First-principles data

Formula, Method, Result
Fm-3m Xe(100) on Fm-3m LuN(100), r2SCAN+rVV10, W_sep 0.205 J/m2; shortest interatomic distance across the interface 3.61 Å; interface dipole Δ -0.375 eV
LaMg2(111)/LaTe(100) stack, r2SCAN+rVV10, W_sep 1.08 J/m2; shortest interatomic distance across the interface 3.11 Å; contact potential difference Φ(film) − Φ(substrate) 0.385 eV